First-principles data

- Co4 Fe2 Pb1 Si1 (R-3m, #166), ε_biax = +1% in the (0001) plane, all other strains zero: GGA-PBE DOS within ~0.2 eV of EF 0.662 states/eV per atom, near-EF spin polarization -28.71 %, maximum local spin moment 2.766 μB, strain energy 2.899 meV atom⁻¹, ⟨σ∥⟩ (tension positive) 3.632 GPa
- ordered W0.5Mo0.5Te2 (P2_1/m, #11), sheared by +1.5% between the [100] and [010] axes: PBE+D3(BJ) DOS within ~0.4 eV of EF 0.334 states/eV per atom, strain energy 0.913 meV atom⁻¹, shear stress component 0.802 GPa